Computed values

HSE predicts that a defect pair of a substitutional boron dopant and a substitutional gold dopant in diamond cubic Si (charge 0, spin 1, about C1 symmetry, nucleus: Si with 3 Si at 2.34 to 2.37 Å and 1 Au at 2.49 Å, 4.07 Å from the atom with the most spin) (remark: the ground state is unsure; the isotropic part lacks core polarization) has a ²⁹Si principal hyperfine coupling constant (smallest in magnitude) of -50.0 MHz, a middle principal silicon-29 HFC value by magnitude of -50.9 MHz and a ²⁹Si principal hyperfine coupling constant of largest magnitude of -94.5 MHz.